formula & symmetry & case & method & substitution energy [eV] \\
\hline
Ba4Ca5 & I4/mmm & Sr substituting for Ba, 1 in 12 & PET-OMat-S (machine-learned potential) & 0.0 \\